First-principles data

Compound; System; Functional; Remark; C 1s BE (vs. E_vac of the adsorbate-free surface, one-point calibration to experiment) [eV]
amorphous SiO2 with 4.1 OH per nm²; "C atom (in C5H5Hf; bonded to H, 2 C and Hf; one of 5 alike) of the adsorbed product of the step O-H* + (O)2Hf(C5H5)(NMe2)* → (O)3Hf(C5H5)* + HNMe2 (earlier: HfCp(NMe2)3 binds at O-H and loses NMe2 as HNMe2, then the grafted group loses NMe2 as HNMe2 to another O-H), coverage 0.69 per nm²"; PBEsol ΔSCF on r2SCAN+rVV10 geometries; "its lab check passed, but had no case like this; one small patch, and a learned potential made the glass; the surface is metastable, as it has a lower form; the product may have lower forms"; 290.63